Calculated properties

compound  symmetry  case  method  remark  result
AuAl₂ (purple gold)  Fm3̄m  CaF2-type, under uniaxial tensile stress along [100]  r2SCAN  -  effective elastic modulus of the slowest sound wave at tensile strain ε = 12.5% 9.9 GPa; effective elastic modulus of the slowest sound wave at tensile strain ε = 15% 2.6 GPa
Zr (zirconium)  P6₃/mmc  Cuᵢ defect  r2SCAN  not checked against measurements  solution energy of Cu relative to bulk Cu 1.57 eV
gas-phase dissociation Hmmp⁺ → (CH3)2COH + CH2OMe⁺  -  parent molecule: 1-methoxy-2-methyl-2-propanol  ωB97M-V//ωB97X-D3(BJ)  not checked against measurements  energy of dissociation at 0 K 1.73 eV
an N dangling bond (backed by three Ga) near the interface of Si3N4 on the polar faces of GaN  -  1.0 Å into the GaN from interface 2, the N face, (000-1), of GaN against Si3N4  HSE06  one site in one model; this method failed its lab check on Si and SiC  thermodynamic charge-state transition energy (0/-1) from the valence band top of GaN 1.38 eV
an extra La atom in phosphosilicate glass with one P to eight Si  -  mean over cells' lowest sites  r²SCAN+rVV10 on r²SCAN geometries  not checked against measurements; the glass is a bond-switching model  (+3/+1) defect level above the top of the valence band 2.01 eV; (+1/0) defect level above the top of the valence band 4.04 eV
protonolysis channel of the gas-phase TiBr₄ + CH₃CH(CH₃)OH reaction leading to Ti(CH₃CH(CH₃)O)Br₃ + HBr  -  -  PW6B95-D3(BJ)//ωB97X-D3(BJ)  the same calculation in ωB97M-V missed its lab check on activation energies  Δ‡H at 298 K (singlet PES, referenced to separated reactants) 13.3 kJ mol⁻¹
amorphous Ga2O3  -  O atom (bonded to 3 Ga at 1.83 to 1.94 Å), defect-free, quenched sample 3  r2SCAN  such values missed their lab check; a learned potential made the glass  ¹⁷O quadrupole coupling constant (C_Q) 6.33 MHz; asymmetry parameter η of the electric field gradient tensor 0.23
4H-silicon carbide  -  Fe_C defect, 4H, Fe_C(k), q = +2, 2 unpaired spins, relaxed off-center, no phonon–carrier scattering, n_def = 1×10²⁰ cm⁻³  PBEsol (partly with r²SCAN force constants) + T-matrix and Boltzmann transport  the same calculation in r2SCAN missed its lab check on dopants that give free carriers; leaves out scattering by the defect's spin or reorientation; from a small supercell, whose images affect the defect strongly; rough, as it relaxed to another structure than r2SCAN's; that move may be an artifact of one k-point; sensitive to a small gap between the defect's levels  average defect scattering rate of 2 THz phonons from mass contrast alone 0.22 ns⁻¹; average defect scattering rate of 3 THz phonons from mass contrast alone 1.4 ns⁻¹; average defect scattering rate of 4 THz phonons from mass contrast alone 5.9 ns⁻¹; average defect scattering rate of 6 THz phonons from mass contrast alone 82 ns⁻¹; average defect scattering rate of 8 THz phonons from mass contrast alone 93 ns⁻¹; average defect scattering rate of 12 THz phonons from mass contrast alone 47 ns⁻¹
the hcp Ru(0001) / about 10 Å of melt-quenched Ta / hcp Ru(0001) junction  -  mean of 3 small samples, listed from the bottom up, close-packed rows parallel  r²SCAN + Landauer transport  this method missed its lab check on sharp joins of pure metals; a learned potential made the glass  Sharvin-corrected specific resistance 2.14 fΩ m²
SiO₂(0001) α-quartz slab, initially clean with siloxane termination, following replacement of oxygen by chlorine (2.8 O nm⁻², 2 Cl for each)  -  lateral cell area of 1.44 nm²  r²SCAN+rVV10  a rebuilt layer, which a real surface needn't reach  mean net atomic charge (Bader) of added Cl with 1 Si neighbours -0.77 e; d_Cl-Si (avg.), added Cl bound to 1 Si 2.015 Å
gaseous Co(OAc)  -  name: (acetato)cobalt  ωB97M-V//ωB97X-D3(BJ)  -  ΔE_relax (cation, neutral geometry → cation geometry) -0.27 eV; anion relaxation energy, E(rearranged minimum) − E(neutral geometry) -0.22 eV
single gas-phase pair of neutral N and Xe atoms  -  lowest-energy electronic solution found  scalar-relativistic r²SCAN  -  HOMO energy at 1.1 Å -4.52 eV; HOMO energy at 1.2 Å -4.53 eV; HOMO energy at 1.3 Å -4.56 eV; HOMO energy at 1.4 Å -4.59 eV; HOMO energy at 1.5 Å -4.61 eV; HOMO energy at 1.6 Å -4.62 eV